crystal  space group  case  theory  remark  result
amorphous In-Ga oxide (In:Ga = 2:1)  -  hydroxyl's O at interstitial H (charge -1; with two electrons trapped on metals)  HSE06 ΔSCF on r2SCAN geometries  a learned potential made the glass; without the cell's charged background, about 0.2 eV higher per unit of positive charge; some sites may ionize in a larger cell; some sites aren't minima in HSE06; some sites include a lasting rearrangement of the glass; most sites are probably less stable than at charge +1  site-averaged O 1s CLS (8 sites, site BE minus mean O BE in the defect-free film) 1.16 eV; O 1s chemical shift with respect to the average O 1s binding energy in the defect-free film, lowest of 8 sites 0.15 eV; ΔBE(O 1s) relative to the O mean in the defect-free film (max of 8 sites) 2.10 eV
Hf  P63/mmc  slip by 1/3[1-100] on (0001), under 3% compressive strain along the plane's normal, counting the work against that constant stress  r2SCAN  not checked against measurements; this method probably overstates the magnetism  unstable stacking fault energy γ_usf with relaxation only normal to the slip plane 582 mJ/m²; u_max/u_slip on the γ-line, with relaxation only perpendicular to the slip plane 0.65; τ_max (relaxed only along the normal) 7.64 GPa; generalized stacking fault energy (GSFE) at the end of the slip path, relaxed only normal to the fault plane 411 mJ/m²
Ga₂O₃ in the amorphous state  -  Ga atom (neighbours O at 1.82, 1.83, 1.86 and 1.89 Å; nearest metal Ga at 2.96 Å; 2.49 Å from the defect) at interstitial H (charge 0; as H on metal; nearest metals Ga at 1.8 Å, Ga at 2.5 Å, Ga at 2.5 Å, Ga at 2.8 Å and Ga at 3.0 Å)  LAK on r2SCAN geometries  a learned potential made the glass; this form is never the stable one in HSE06  s-projected atomic spin population (PAW sphere) -0.004 electrons; np↑ − np↓ within the atomic PAW sphere -0.007 electrons; d contribution to the atomic spin moment inside the PAW sphere 0.000 electrons
(101̄4) symmetric tilt grain boundary about the [12̄10] axis in hcp Ru  -  -  PBEsol + Landauer transport  the same calculation in r2SCAN missed its lab check  areal resistance 0.508 fΩ m²; average electron reflection coefficient 46.9 %; area-normalized Landauer conductance 0.9240 ×10¹⁵ S/m²
F at a symmetric tilt GB (Σ11, GB plane (113), rotation axis [11̄0]) in Mo (bcc)  -  solute concentration per unit boundary area: 1.01 nm⁻²  r2SCAN  this method missed its lab check  strongest-binding-site segregation energy, relative to the most stable site in bulk Mo (negative if bound) -2.75 eV
reaction PbI₃(g) → PbI₂(g) + I(g)  -  -  PBE0-D3(BJ)//ωB97X-D3(BJ)  not checked against measurements  bond dissociation energy (BDE) at 0 K 0.73 eV
IrAl  Pm-3m  (110) surface  rev-vdW-DF2  not checked against measurements  electron work function 5.17 eV
H-terminated Si₀.₅Ge₀.₅(100)-(2×1) surface with one H per dimer atom  -  etch step (*Si)2(*SiH)GeF + HF(g) → (*Si)2GeF2 + *SiH2 (HF breaking the Ge-Si dimer bond), starting geometry around one Ge atom: Ge-F bond of 1.76 Å, Ge-Si bonds of 2.40, 2.41 and 2.45 Å, in a cell of 1.22 nm²  transition-state theory on rev-vdW-DF2//r2SCAN+rVV10  r2SCAN+rVV10 missed its lab check on barriers; one random arrangement of the alloy  common logarithm of the reaction frequency per free site in s⁻¹ at 25 °C, gas supplied at 1 Torr -13.4; common logarithm of the reaction frequency per free site in s⁻¹ at 250 °C, gas supplied at 1 Torr -6.3; common logarithm of the reaction frequency per free site in s⁻¹ at 600 °C, gas supplied at 1 Torr -2.4; log10 of the kinetic constant in s⁻¹ for the adsorbed molecule passing over the barrier at 25 °C -10.1; log10 of the kinetic constant in s⁻¹ for the adsorbed molecule passing over the barrier at 250 °C -0.3; log10 of the kinetic constant in s⁻¹ for the adsorbed molecule passing over the barrier at 600 °C 4.9
the gas-phase dissociative ionization e⁻ + GeH3(SH) → GeH2(SH) + H⁺ + 2 e⁻  -  -  ωB97M-V//ωB97X-D3(BJ)  not checked against measurements  0 K thermochemical limit for the reaction 16.86 eV
antipolar orthorhombic (Pbca) HfO2 with Zr on 25% of the cation sites, with the dopants filling adjacent cation planes in turn, normal to the polar phase's b axis  -  stress-free, Hf24Zr8O64 cell  HSE06 on r2SCAN+rVV10 geometries  not checked against measurements  ΔE_HOMO relative to the polar Pca2_1 phase, aligned at the anions -0.12 eV; ΔEC relative to the polar Pca21 phase (aligned at the anions) -0.10 eV
P at the Ir(111)/TiN(111) coincidence interface with Ti-terminated TiN  -  solute coverage 1 atom per 1.02 nm², 16:13 coincidence cell, 13.9° rotation, TiN strained 0.8% and 0.8%  r2SCAN  this method missed its lab check; an idealized interface, with no sites tried inside the TiN; the conductor would break within itself first  Rice-Wang ΔW_sep per solute, solute retained on the cleaved TiN surface (< 0 embrittling) -2.41 eV; solute effect on work of separation, ΔW_sep per unit area, solute on the TiN cleavage surface -0.38 J/m2
InGaZnO₄ in the amorphous state  -  O atom (bonded to 2 In, 1 Ga and 1 Zn; 3.22 Å from the defect) at an O vacancy holding two H (charge +2; as one H on metal and a hydroxyl; the missing O was bonded to 3 In and 1 Zn; nearest metals In at 1.8 Å, Zn at 2.0 Å, In at 2.4 Å, In at 2.6 Å and Ga at 3.5 Å)  LAK on r2SCAN geometries  such values missed their lab check; a learned potential made the glass; includes a lasting rearrangement of the glass  NQCC C_Q for ¹⁷O -2.92 MHz